Computed values

* tetragonal YVRu2 intermetallic [P4/mmm]: PBE calculated band gap Eg 0.00 eV
* Al3BN4 [P-42m], neutral Li interstitial, under +2.4% of biaxial strain in the (001) plane, 32-atom cell, from the pure elements: r2SCAN (remark: doubtful: it includes the strain energy of another functional's geometry) energy of formation 1.44 eV